First-principles data

r²SCAN gives Mn5Ge [Cmmm] (remark: the magnetic order is undecided) a largest atomic moment of 3.88 μB, a magnetisation of 0.00 T and a size of the spin polarisation at Fermi level of 0.00 %.
r2SCAN+U predicts that Ca12Fe8GeO48Si3Zr8 [I-4, #82] has a largest atomic moment of 3.78 μB, a magnetisation of 0.00 T and a lead of parallel spins over the best other order of -14 meV per magnetic atom.
r2SCAN+U predicts that Ca2Fe7O11 [C2/m] has a largest atomic moment of 3.88 μB, a magnetisation of 0.00 T and a lead of parallel spins over the best other order of -89 meV per magnetic atom.
r²SCAN gives EuCu [Pnma] a largest atomic moment of 6.86 μB, a magnetisation of 1.73 T, a size of the spin polarisation at Fermi level of 28 % and a lead of parallel spins over the best other order of 20 meV per magnetic atom.
r²SCAN predicts that ScZr2In [I4/mmm] has a largest atomic moment of 0.26 μB, a magnetisation of 0.00 T, a size of the spin polarisation at Fermi level of 0.00 % and a lead of parallel spins over the best other order of -14 meV per magnetic atom.
r²SCAN predicts that CoRu3 [P6_3/mmc, #194] has a largest atomic moment of 1.34 μB, a magnetisation of 0.00 T, a size of the spin polarisation at Fermi level of 0.00 % and a lead of parallel spins over the best other order of -36 meV per magnetic atom.
r²SCAN predicts that Ba8FeNb7O28 [Cm, #8] (remark: the magnetic order is undecided) has a largest atomic moment of 2.08 μB, a magnetisation of 0.04 T and a lead of parallel spins over the best other order of 0.0 meV per magnetic atom.
r²SCAN gives Co2InMn [Fm-3m, #225] (remark: the magnetic order is undecided) a largest atomic moment of 3.64 μB, a magnetisation of 0.00 T, a size of the spin polarisation at Fermi level of 0.00 % and a lead of parallel spins over the best other order of -2 meV per magnetic atom.